DFT results

Crystal  System  expt.  Theory  Spread in the absorption edge across light polarizations [eV]  α at λ = 589 nm [per μm]  Photovoltaic efficiency limit for an absorber thickness of 500 nm [%]  Independent-particle electronic dielectric constant
beta-GaS  gap: HSE06, wavelength: 589, thickness: 500  electronic permittivity = 6.7 (hexagonal, in the basal plane)  r²SCAN+rVV10 with independent particles and HSE06's gap  0.87  0.00  4.9  6.21